NbTi5CN5 in No. 156 | DFT-PBEsol | bulk modulus K: 299 GPa
La3P2Te in No. 71 | vdW-DF3-opt2 | V/N: 29.2 Å³ per atom
Ti3Rh2Pt in P4/mmm | PET-MAD-S 1.6 (machine-learned potential) | min. optical phonon freq. at Γ (imag. as negative): 57.32 cm⁻¹
PdAgNiSn2 in P3m1 | optB86b-vdW | calculated E_gap: 0.00 eV
Pb2SrCs2Se4 in No. 12, (001) in-plane biaxial strain of -1.5% | DFT-PBEsol (remark: doubtful) | static dielectric constant ε_0: 12.1
Zr2LuN3 in No. 164 | PET-OMat-S (machine-learned potential) | isotropic shear modulus μ (Hill approximation): 144.6 GPa | E_VRH: 354.3 GPa | elastic modulus C11: 394.9 GPa | elastic modulus C12: 116.4 GPa | elastic modulus C13: 129.2 GPa | elastic modulus C33: 393.9 GPa
LaCsS2 in No. 166 | DFT (r2SCAN) | lattice parameter a: 4.334 Å | c-axis length: 24.25 Å | mass per unit volume: 4.242 g cm⁻³ | average distance from each atom to its closest neighbor: 3.083 Å; vs experimental value: a = 4.306, c = 24.08 Å (α-NaFeO2 type, X-ray diffraction)
Cu3Ta in No. 221, constrained to the VCu3 lattice | DFT-PBEsol | min. optical phonon freq. at Γ (imag. as negative): 128.4 cm⁻¹